When V_Ru^{0} (site 1 of 2) in NbWRu2O8 in Pmmm, orthorhombic (36-atom supercell, referenced to the pure elements) is calculated with LDA (remark: doubtful: it includes the strain energy of another functional's geometry), the E_form is 0.49 eV.
We ran SCAN+rVV10 on V_Pt^{0} (8-fold site) in Ca2Pt3InGa4 in P-4m2, tetragonal (30-atom supercell, referenced to the pure elements) (remark: doubtful: it includes the strain energy of another functional's geometry) and found that its E_form is 1.86 eV.
We ran MACE-MPA-0+D3(BJ) (machine-learned potential) on V_S^{0} (next to 3 Cd and 1 Mg) in Mg2Cd3HgS6 in Cm, monoclinic (36-atom supercell, referenced to the pure elements) and found that its E_form is 2.82 eV.
We ran r²SCAN on V_Mg^{0} (site 2 of 2) in Mg2Hg5Te7 in Cm, monoclinic (42-atom supercell, referenced to the pure elements) (remark: doubtful) and found that its E_form is 3.90 eV.
When Al_Lu^{0} in LuCuAl in P31m, trigonal (27-atom supercell, referenced to the pure elements) is calculated with r²SCAN+SOC, the E_form is 1.32 eV.
When V_Al^{0} in Ag4Al3 in R3, rhombohedral (Ag-rich limit, 28-atom supercell) is calculated with r²SCAN, the E_form is 0.26 eV.
We ran PET-OMat-S (machine-learned potential) on V_Au^{0} in Au2AgSn in P4/mmm, tetragonal (32-atom supercell, referenced to the pure elements) and found that its E_form is 0.55 eV.
We ran r²SCAN+SOC on V_Nb^{0} in Cs2NbCl4I2 in I4/mmm, tetragonal (36-atom supercell, referenced to the pure elements) (remark: doubtful: it includes the strain energy of another functional's geometry) and found that its E_form is 5.26 eV.
We ran PBEsol on V_Al^{0} in Au4Al in I4/m, tetragonal (Au-rich limit, 25-atom supercell) and found that its E_form is 0.47 eV.
We ran r²SCAN-L on V_Ag^{0} (site 5 of 7) in Ag14SnGe in Amm2, orthorhombic (32-atom supercell, referenced to the pure elements) (remark: doubtful: it includes the strain energy of another functional's geometry) and found that its E_form is 0.79 eV.
We ran rVV10 on a neutral Mo vacancy (site 4 of 4) in TiNbMo6 in Amm2 (32-atom cell, from the pure elements) (remark: doubtful: it includes the strain energy of another functional's geometry) and found that its E_form is 2.97 eV.
When Sb_i^{0} in YSb4Te7 in P-3m1, trigonal (36-atom supercell, referenced to the pure elements) is calculated with optB88-vdW (remark: doubtful: it includes the strain energy of another functional's geometry), the E_form is 1.65 eV.
We ran r²SCAN on a neutral Ru vacancy in Mo3Ru in Pm-3n (32-atom cell, Ru-rich) and found that its E_form is 3.01 eV.
When Li_i^{0} in manganese(IV) oxide in Pnnm, orthorhombic (24-atom supercell, referenced to the pure elements) is calculated with TM (remark: doubtful: it includes the strain energy of another functional's geometry), the E_form is -1.93 eV.
We ran r²SCAN on V_Ga^{0} (next to 1 In and 3 Te) in a sheet of In2GaTeSe2 (36-atom supercell, referenced to the pure elements) and found that its E_form is 2.36 eV.
We ran PBEsol on a neutral Y vacancy (site 1 of 2) in Y3Sc2AlN6 in C2/m (36-atom cell, from the pure elements) and found that its E_form is 7.99 eV.
When V_O^{0} (site 4 of 8) in MgGeNb2O8 in Cm, monoclinic (36-atom supercell, referenced to the pure elements) is calculated with r²SCAN, the E_form is 6.00 eV.
When V_Se^{0} in CaLaAsSe in R3m, rhombohedral (28-atom supercell, referenced to the pure elements) is calculated with SevenNet-0 (machine-learned potential), the E_form is 3.57 eV.
When a neutral C interstitial in NbW3Al2N6 in P1 (36-atom cell, from the pure elements) is calculated with PET-OMat-S (machine-learned potential), the E_form is 1.15 eV.
When V_Ni^{0} in HfNi4Si2 in P42/mnm, tetragonal (28-atom supercell, referenced to the pure elements) is calculated with PBEsol, the E_form is 1.93 eV.
When v_V^{0} in Hf3TiVN5 in R3m, rhombohedral (40-atom supercell, referenced to the pure elements) is calculated with PBEsol, the E_form is 1.69 eV.
We ran PBEsol on V_Si^{0} (site 2 of 2) in Fe2AlSi in Pm-3m, cubic (32-atom supercell, referenced to the pure elements) and found that its E_form is 4.24 eV.
When W_Se^{0} (site 3 of 6) in a sheet of PdZrWSe6 (27-atom supercell, referenced to the pure elements) is calculated with HSE06 (remark: doubtful: it includes the strain energy of another functional's geometry), the E_form is 2.52 eV.
We ran LDA on Nb_i^{0} in yttrium orthoniobate in P2/c, monoclinic (24-atom supercell, referenced to the pure elements) (remark: doubtful: it includes the strain energy of another functional's geometry) and found that its E_form is 2.05 eV.
When a neutral Ti vacancy (site 1 of 3) in SrTi2O5 in C2 (48-atom cell, from the pure elements) is calculated with r²SCAN+D3(BJ) (remark: doubtful: it includes the strain energy of another functional's geometry), the E_form is 12.88 eV.
When v_Ge^{0} (next to 5 Ge, 4 Ti and 1 V) in Ti2VGe6 in C222, orthorhombic (36-atom supercell, referenced to the pure elements) is calculated with PBEsol, the E_form is 2.16 eV.
When V_N^{0} in LiTiNO in Pmmn, orthorhombic (32-atom supercell, referenced to the pure elements) is calculated with r²SCAN (remark: doubtful: it includes the strain energy of another functional's geometry), the E_form is 3.11 eV.
We ran r²SCAN on Mo_Ti^{0} (next to 4 Mo, 1 Ni and 9 Ti) in Ti4MoNi in P4/mmm, tetragonal (24-atom supercell, referenced to the pure elements) and found that its E_form is -0.51 eV.
When v_Ir^{0} (site 2 of 3) in La2VIr4Si3 in P-4m2, tetragonal (30-atom supercell, referenced to the pure elements) is calculated with PBEsol, the E_form is 2.67 eV.
We ran r²SCAN+D3(BJ) on V_Se^{0} (site 4 of 4) in Hf3PtSe8 in P-3m1, trigonal (36-atom supercell, referenced to the pure elements) and found that its E_form is 4.15 eV.
We ran N12 on a neutral Cu-on-Mn antisite in stannite-type CuMn2InSe4 in I-42m (32-atom cell, from the pure elements) (remark: doubtful: it includes the strain energy of another functional's geometry) and found that its E_form is 0.32 eV.
We ran r²SCAN on V_Co^{0} (site 1 of 2) in MoRu7Co2 in Cm, monoclinic (30-atom supercell, referenced to the pure elements) and found that its E_form is 2.10 eV.